Relaxed structures from a DFT study of cleavage through a sheet of interstitial N in the (111) plane of Ir (Fm-3m); 3.91 N per nm² or 1 per 4 primitive cells of the plane, neutral cell, cut between atomic planes 2.22 Å apart

They can include metastable forms, forms that only their symmetry keeps from distorting, and reference structures, such as a clean host or a free molecule. Many lattices were held, and may come from another functional. Learned potentials proposed many of the starting structures, and made any amorphous part.

A slab (28 Ir and 1 N atoms), relaxed in r2SCAN with the first 4 atoms held:
29
Lattice="5.4355 0 0 2.7177 4.7073 0 0 0 25.8" pbc="T T F"
Ir 1.36 0.784 12.907
Ir 4.077 0.784 12.907
Ir 2.719 3.138 12.907
Ir 5.436 3.138 12.907
Ir 1.359 0.784 6.304
Ir 4.078 0.784 6.304
Ir 2.719 3.139 6.304
Ir 5.436 3.138 6.305
Ir 2.719 1.569 8.461
Ir 5.436 1.571 8.47
Ir 4.079 3.921 8.47
Ir 6.794 3.921 8.47
Ir 0.001 0 10.671
Ir 1.359 2.354 10.679
Ir 4.078 2.354 10.679
Ir 5.436 4.706 10.679
Ir 2.719 1.569 15.137
Ir 5.436 1.572 15.137
Ir 4.08 3.921 15.137
Ir 6.793 3.921 15.137
Ir 0.001 0 17.335
Ir 1.359 2.354 17.334
Ir 4.078 2.354 17.334
Ir 5.436 4.706 17.334
Ir 5.436 3.138 19.495
Ir 1.313 0.757 19.616
Ir 4.124 0.757 19.616
Ir 2.719 3.191 19.616
N 2.719 1.569 20.709

A slab (28 Ir and 1 N atoms), relaxed in r2SCAN with the first 4 atoms held:
29
Lattice="5.4355 0 0 2.7177 4.7073 0 0 0 25.8" pbc="T T F"
Ir 1.359 0.784 12.907
Ir 4.076 0.784 12.907
Ir 2.718 3.138 12.907
Ir 5.435 3.138 12.907
Ir 1.361 0.785 6.305
Ir 4.075 0.785 6.305
Ir 2.718 3.136 6.305
Ir 5.435 3.138 6.308
Ir 2.718 1.569 8.47
Ir 5.435 1.569 8.469
Ir 4.077 3.922 8.469
Ir 6.794 3.922 8.469
Ir 0 0 10.671
Ir 2.718 0 10.678
Ir 1.359 2.353 10.678
Ir 4.076 2.353 10.678
Ir 5.435 1.569 15.136
Ir 4.077 3.922 15.136
Ir 6.794 3.922 15.136
Ir 2.718 1.569 15.155
Ir 0 0 17.288
Ir 1.359 2.353 17.353
Ir 4.077 2.353 17.353
Ir 5.435 4.707 17.353
Ir 5.435 3.138 19.497
Ir 1.392 0.803 19.601
Ir 4.043 0.803 19.601
Ir 2.718 3.1 19.601
N 0 0 20.717

A periodic cell of the crystal with a sheet of the guest (Ir28N), relaxed in r2SCAN:
{"group": "R3m", "cell": {"a": 5.435, "c": 47.573}, "sites": [["Ir", "3a", 0, 0, 0.0424], ["Ir", "3a", 0, 0, 0.1932], ["Ir", "3a", 0, 0, 0.3283], ["Ir", "3a", 0, 0, 0.4716], ["Ir", "3a", 0, 0, 0.616], ["Ir", "3a", 0, 0, 0.7543], ["Ir", "3a", 0, 0, 0.9002], ["Ir", "9b", 0.0011, 0.5005, 0.0419], ["Ir", "9b", 0.0012, 0.5006, 0.6149], ["Ir", "9b", 0.0249, 0.5124, 0.4685], ["Ir", "9b", 0.167, 0.334, 0.5196], ["Ir", "9b", 0.1672, 0.3344, 0.0889], ["Ir", "9b", 0.1674, 0.3348, 0.6621], ["Ir", "9b", 0.1702, 0.3404, 0.2357], ["N", "3a", 0, 0, 0.1537]]}
